Simulation summary

When Ba5Ir2O10 (C222_1) is calculated with DFT-r2SCAN (remark: without LO-TO splitting), the top zone-centre optical mode is 712 1/cm.
We ran DFT-r2SCAN on HoPdBi (F-43m) (remark: without LO-TO splitting) and found that its top zone-centre optical mode is 139 1/cm.
We ran DFT-r2SCAN on Sr2ZnSnS5 (Cmc21) (remark: without LO-TO splitting) and found that its top zone-centre optical mode is 351 1/cm.
We ran DFT-r2SCAN on Sr5Nb4O15 (P-3m1) (remark: has imaginary modes; without LO-TO splitting) and found that its top zone-centre optical mode is 876 1/cm.